{"compound": "OH-terminated amorphous HfO2 (6.7 OH nm⁻²)", "system": "reaction O-H* + HfCp2Cl2 → O-Hf(C5H5)Cl2* + CpH (HfCp2Cl2 = dichlorobis(cyclopentadienyl)hafnium) at a full inhibitor layer of (dimethylamino)trimethylsilane (bound by SiMe3(NMe2) + H* → SiC3H9* + C2H7N; 2.5 per nm²), less one molecule per cell,, A = 1.19 nm² per cell", "method": "ωB97M-V//r2SCAN+rVV10", "remark": "not checked against measurements; one patch of a glass that a learned potential made; other bonds change too", "reaction energy to the adsorbed products, relative to the separated reactants [eV]": -0.16, "reaction energy to the fully separated products, referenced to the separated reactants [eV]": -0.46}
{"compound": "bare Ru(0001)", "system": "reaction [C2H5O]* + HfCl4 → Cl* + [C2H5O]HfCl3 at a full inhibitor layer of ethanol (bound by EtOH → C2H5O* + ½ H2; 5.7 per nm²), 1.57 nm² cell, gas at 10 Pa", "method": "transition-state theory on optB88-vdW//r2SCAN+rVV10", "remark": "not checked against measurements; a lower path may exist; from a constrained structure, not a true saddle; the separated products may be too high; the top may be a constrained point on the way into the layer; with estimated vibrations", "log10(net TOF / s⁻¹) at 150 °C, without competing reactions": 0.2, "log10(net TOF / s⁻¹) at 250 °C, without competing reactions": 0.3, "log10(net TOF / s⁻¹) at 350 °C, without competing reactions": 0.2}
{"compound": "an isolated pair of neutral Ga and Au atoms", "system": "lowest electronic state found, classical scattering by the repulsive part of the potential, by centre-of-mass energy", "method": "scalar-relativistic r2SCAN", "remark": "not checked against measurements", "transport cross-section σtr at E = 100 eV [Å²]": 4.70, "transport cross-section σtr at E = 300 eV [Å²]": 3.06, "transport cross-section σtr at E = 1000 eV [Å²]": 1.72, "transport cross-section σtr at E = 3000 eV [Å²]": 0.962}
{"compound": "ZnO", "system": "Se-on-O substitution, charge 0, atom: Zn with 3 O at 1.96 to 1.97 Å and 1 Se at 2.33 Å, 2.3 Å from the defect", "method": "r2SCAN ΔSCF", "remark": "such values missed their lab check, which had only other elements", "ΔBE(Zn 2p) vs. defect-free bulk [eV]": 0.15, "Zn 2p BE shift due to initial-state effects, relative to the perfect lattice [eV]": 0.52, "final-state relaxation contribution to the Zn 2p BE shift from the perfect-lattice value [eV]": -0.37}